When Ta on Hf's site next to interstitial N in monoclinic HfO2 (P21/c) (charge +1, spin 1/2, about C1 symmetry, nucleus: N with 1 O at 1.34 Å, 1 Ta at 2.10 Å and 2 Hf at 2.20 to 2.44 Å, part of the defect and with the most spin) is calculated with DD-PBE0 on HSE06 geometries (remark: this charge is never the stable one), the a$_{iso}$(¹⁴N) is 16.1 MHz, the ¹⁴N anisotropic hyperfine constant b (A∥ = a + 2b) is 28.9 MHz, the ¹⁴N quadrupole coupling constant e²qQ/h is -4.77 MHz and the integrated spin magnetization in the atom's Voronoi volume is 0.538 electrons.
We ran binary-encounter-Bethe (BEB) theory on G0W0 levels//ωB97X-D3(BJ) on gaseous SiH3(NMe2) (name: (dimethylamino)silane) (remark: this method missed its lab check) and found that its peak total electron-impact ionisation cross-section is 12.9 Å².